At the HSE06 level, Se on O's site in YAG (Y3Al5O12) in Ia-3d (with the pure elements as reservoirs) (remark: an unsure finite-size correction; not checked against measurements) shows an energy of formation for net charge +6 with the electron chemical potential at the VBM of -2.58 eV.
According to r2SCAN with HSE06 band edges, a Sc dopant on an Al site in monoclinic Al7BN8 in Cm (ordered alloy, Wyckoff position 4b coordinated by 4 N atoms at 1.90 Å on average, in the growth limit that minimizes the defect formation energy, with Sc and Al chemical potentials of -3.33 and -2.23 eV referenced to the pure elements) (remark: the host itself is unstable; the chemical potentials are unsure; not checked against measurements) has an energy of formation for net charge +2 with the electron chemical potential at the VBM of -0.08 eV, an energy of formation for net charge 0 with the electron chemical potential at the VBM of 1.23 eV, an energy of formation for net charge -1 with the electron chemical potential at the VBM of 5.75 eV, an energy of formation for net charge -2 with the electron chemical potential at the VBM of 10.63 eV, an energy of formation for net charge -3 with the electron chemical potential at the VBM of 16.12 eV and a defect formation energy with E_F halfway between the VBM and CBM of 1.23 eV.
According to r2SCAN+rVV10 with HSE06 band edges, Be on Sb's site in orthorhombic Sb2Se3 in Pnma (on the 4c site with 6 Se neighbours at a mean 2.95 Å, in the growth that favours it most, with chemical potentials relative to the elements of -1.88 eV for Be and -0.71 eV for Sb) (remark: not checked against measurements) has an energy of formation for net charge +1 with the electron chemical potential at the VBM of 0.69 eV, an energy of formation for net charge -1 with the electron chemical potential at the VBM of 1.64 eV and a defect formation energy with E_F halfway between the VBM and CBM of 0.93 eV.
According to r2SCAN+rVV10 with HSE06 band edges, a Se dopant on an O site in alpha-MoO3 in Pnma (Wyckoff position 4c, coordinated by 1 Mo at an average distance of 1.67 Å, most favourable growth conditions, Δμ_Se = 0 eV and Δμ_O = -1.59 eV relative to the elemental phases) (remark: the defect may not keep this charge in a larger cell; not checked against measurements) has an energy of formation for net charge -1 with the electron chemical potential at the VBM of 5.11 eV.